Simulation summary

Within r²SCAN+D3(BJ)+SOC, the Ga_Al defect in La3Al2 [P4/mbm] (25% Ga doping) is found to have a density of states within about 0.4 eV of the Fermi level of 1.069 states/eV per atom. Pt2Si [P31m] was studied in MN15-L, where its density of states within about 0.4 eV of the Fermi level equals 0.188 states/eV per atom. A neutral Rh vacancy (next to 2 Pt and 10 Rh) in Rh5Pt [P-62m] (36-atom cell) was studied in DFT-r2SCAN, where its density of states within about 0.4 eV of the Fermi level equals 1.675 states/eV per atom. The neutral Sb_In defect (site 3 of 6) in In6P2As3Sb [P3m1] (periodic cell with 36 atoms) was studied in DFT-r2SCAN, where its density of states within about 0.4 eV of the Fermi level equals 0.414 states/eV per atom. Within DFT-r2SCAN, Ba8Pd3P [R-3m] is found to have a density of states within about 0.4 eV of the Fermi level of 0.748 states/eV per atom. The Bi_Si defect (next to 4 C) in disilicon carbide (Si2C) [I-4m2] (1/20 substitution) was studied in GFN1-xTB (tight binding), where its density of states within about 0.4 eV of the Fermi level equals 0.170 states/eV per atom. The Mg_Zn defect (4-fold site) in LaZn3In [C2/m] (1/18 substitution) was studied in DFT-PBEsol, where its density of states within about 0.4 eV of the Fermi level equals 0.480 states/eV per atom. Within optB88-vdW, Ba2LaHfO6 [C2/m] is found to have a density of states within about 0.4 eV of the Fermi level of 0.915 states/eV per atom. The Ba_Sr defect in SrAuSi [P-3m1] (1/18 substitution) was studied in optB88-vdW, where its density of states within about 0.4 eV of the Fermi level equals 0.630 states/eV per atom. A neutral Al vacancy (site 1 of 5) in Ba2MgAl7 [P-4m2] (30-atom cell) was studied in r²SCAN+SOC, where its density of states within about 0.4 eV of the Fermi level equals 0.375 states/eV per atom. Within BEEF-vdW, Hf6TiC4N3 [R3m] is found to have a density of states within about 0.4 eV of the Fermi level of 0.227 states/eV per atom. The neutral Vac_O defect in Ba5Bi3O [Fmmm] (periodic cell with 36 atoms) was studied in r²SCAN+D3(BJ), where its density of states within about 0.4 eV of the Fermi level equals 0.216 states/eV per atom. Within DFT (LDA), Pt2Ge [I4/mmm] is found to have a density of states within about 0.4 eV of the Fermi level of 0.286 states/eV per atom. The Sc_W defect in tungsten(IV) oxide (WO2) [Fm-3m] (1/8 substitution) was studied in DFT-PBEsol, where its density of states within about 0.4 eV of the Fermi level equals 1.044 states/eV per atom. The Ag_Pt defect (next to 4 Mg and 8 Pt) in MgPt3 [Cmmm] (8.33% Ag doping) was studied in HISS, where its density of states within about 0.4 eV of the Fermi level equals 0.436 states/eV per atom. Within DFT-r2SCAN, Ru substituting for Ir (next to 3 Al and 6 Th) in ThIrAl [P31m] (1 in 9) is found to have a density of states within about 0.4 eV of the Fermi level of 0.593 states/eV per atom. The Au_Cu defect in Ti2FeIr2CuAl2 [P-4m2] (1/4 substitution) was studied in TM, where its density of states within about 0.4 eV of the Fermi level equals 0.489 states/eV per atom, its spin polarisation near the Fermi level equals 34.74 %, its net spin moment of the cell equals 1.767 μB and its largest spin moment on one atom equals 0.757 μB. The neutral Au_Ga defect in Y4AuGaO [P21/m] (periodic cell with 28 atoms) was studied in DFT-r2SCAN, where its density of states within about 0.4 eV of the Fermi level equals 0.492 states/eV per atom. Within DFT-r2SCAN, the Fe_Al defect in Ca3AlO [Pm-3m] (25% Fe doping) is found to have a density of states within about 0.4 eV of the Fermi level of 0.468 states/eV per atom, a spin polarisation near the Fermi level of 1.72 %, a net spin moment of the cell of 5.753 μB and a largest spin moment on one atom of 3.599 μB. Zr4NbC5 [R-3m] was studied in SG4, where its density of states within about 0.4 eV of the Fermi level equals 0.239 states/eV per atom. Within DFT-PBEsol, the Pb_Sb defect in a sheet of GeSbTe3 (1/8 substitution) is found to have a density of states within about 0.4 eV of the Fermi level of 0.505 states/eV per atom. The neutral Mn_Mg defect (next to 1 Bi, 10 Mg and 1 Mn) in Mg14MnBi [P-6m2] (periodic cell with 32 atoms) was studied in DFT-r2SCAN, where its density of states within about 0.4 eV of the Fermi level equals 0.441 states/eV per atom, its spin polarisation near the Fermi level equals -15.42 %, its net spin moment of the cell equals 11.52 μB and its largest spin moment on one atom equals 4.357 μB. Within DFT-HSE06, the neutral C_Ge defect in GeSi3C [R-3m] (periodic cell with 40 atoms) is found to have a density of states within about 0.4 eV of the Fermi level of 0.058 states/eV per atom. Within HSE06+D3(BJ), the Mg_Nb defect in 1T-niobium disulphide (11.1% Mg doping) is found to have a density of states within about 0.4 eV of the Fermi level of 0.328 states/eV per atom.